Simulation summary

Ge1 I2 La2 (P3̄m1) was studied in r2SCAN+rVV10, where its rms displacement along one axis at 298 K (La) equals 0.094 Å, its rms displacement along one axis at 298 K (Ge) equals 0.096 Å and its rms displacement along one axis at 298 K (I) equals 0.120 Å. SrMn3(PO4)3 (Imma) was studied in r2SCAN+U, where its rms displacement along one axis at 298 K (Sr) equals 0.092 Å, its rms displacement along one axis at 298 K (Mn) equals 0.079 Å, its rms displacement along one axis at 298 K (P) equals 0.068 Å and its rms displacement along one axis at 298 K (O) equals 0.090 Å. Within r2SCAN+U+rVV10, Cl3 Co1 Cs1 (P6₃/mmc) is found to have a rms displacement along one axis at 298 K (Cs) of 0.152 Å, a rms displacement along one axis at 298 K (Co) of 0.122 Å and a rms displacement along one axis at 298 K (Cl) of 0.132 Å. Nb21 S8 (I4/m) was studied in r2SCAN meta-GGA, where its rms displacement along one axis at 298 K (Nb) equals 0.065 Å and its rms displacement along one axis at 298 K (S) equals 0.067 Å. Within r2SCAN+U, Mn1 O3 Si1 (Pbcn) is found to have a rms displacement along one axis at 298 K (Mn) of 0.089 Å, a rms displacement along one axis at 298 K (Si) of 0.073 Å and a rms displacement along one axis at 298 K (O) of 0.099 Å. Ba3CaSi2 (Ibam) was studied in r2SCAN meta-GGA, where its rms displacement along one axis at 298 K (Ba) equals 0.146 Å, its rms displacement along one axis at 298 K (Ca) equals 0.118 Å and its rms displacement along one axis at 298 K (Si) equals 0.125 Å. Mn1 O8 Pb1 S2 (P4₃2₁2) was studied in r2SCAN+U, where its rms displacement along one axis at 298 K (Pb) equals 0.113 Å, its rms displacement along one axis at 298 K (Mn) equals 0.099 Å, its rms displacement along one axis at 298 K (S) equals 0.092 Å and its rms displacement along one axis at 298 K (O) equals 0.132 Å. Within r2SCAN meta-GGA, Co1 Cu2 O2 Se2 Sr2 (I4/mmm) is found to have a rms displacement along one axis at 298 K (Sr) of 0.089 Å, a rms displacement along one axis at 298 K (Cu) of 0.152 Å, a rms displacement along one axis at 298 K (Co) of 0.102 Å, a rms displacement along one axis at 298 K (O) of 0.097 Å and a rms displacement along one axis at 298 K (Se) of 0.102 Å. Within r2SCAN meta-GGA, HfAuAl (F-43m) is found to have a rms displacement along one axis at 298 K (Hf) of 0.065 Å, a rms displacement along one axis at 298 K (Au) of 0.067 Å and a rms displacement along one axis at 298 K (Al) of 0.076 Å. Within r2SCAN meta-GGA, Ca2SF2 (P-3m1) is found to have a rms displacement along one axis at 298 K (Ca) of 0.084 Å, a rms displacement along one axis at 298 K (S) of 0.082 Å and a rms displacement along one axis at 298 K (F) of 0.101 Å. Within r2SCAN meta-GGA, In1 Ir2 Sb1 Ta2 (I4̄2d) is found to have a rms displacement along one axis at 298 K (Ta) of 0.056 Å, a rms displacement along one axis at 298 K (Ir) of 0.057 Å, a rms displacement along one axis at 298 K (In) of 0.064 Å and a rms displacement along one axis at 298 K (Sb) of 0.060 Å. Within r2SCAN+rVV10, ordered Mg₀.₅Zn₀.₅Se (Pmn2₁) is found to have a rms displacement along one axis at 298 K (Mg) of 0.126 Å, a rms displacement along one axis at 298 K (Zn) of 0.123 Å and a rms displacement along one axis at 298 K (Se) of 0.112 Å.